Simulation summary

PET-MAD-S 1.6 (machine-learned potential) run on Ga4SnSb2Te (Cm) finished: bulk modulus = 41 GPa
MS2 run on Sc2HfO (P63/mmc) finished: density of states within about 0.2 eV of the Fermi level = 0.813 states/eV per atom
TM run on Ni-Ag compound NiAg (Pmma), AFM, alternating (010) planes finished: net moment = 0.00 μB per atom
DFT-r2SCAN run on Mg3Y3RhCuZn (P-62c) finished: lattice constant a = 7.483 Å, lattice constant c = 7.936 Å, density = 4.931 g/cm³, mean distance to the nearest neighbour = 2.837 Å